## YLuSi2O7 in C2, +0.75% uniaxial strain along [010]
PBEsol results
longest distance from Y to its first shell of neighbours: 2.334 Å
mean transverse strain: -0.237 %